DFT results

Compound; Functional; Remark; Thermochemical reaction threshold ΔE(0 K) [eV]
the gas-phase dissociative electron attachment e⁻ + TiCl(NMe2) → TiCl + NMe2⁻; PBE0-D3(BJ)//ωB97X-D3(BJ); not checked against measurements; 3.07
gas-phase dissociative ionization e⁻ + GaMeI2 → GaMeI + I⁺ + 2 e⁻; B2GP-PLYP-D3(BJ)//ωB97X-D3(BJ); not checked against measurements; 13.39
the gas-phase dissociative electron attachment e⁻ + AlH2Ph → AlHPh⁻ + H; B2GP-PLYP-D3(BJ)//ωB97X-D3(BJ); not checked against measurements; 2.44
gas-phase dissociative electron attachment e⁻ + GeH3(NEt2) → GeH3⁻ + NEt2; B2GP-PLYP-D3(BJ)//ωB97X-D3(BJ); not checked against measurements; 1.49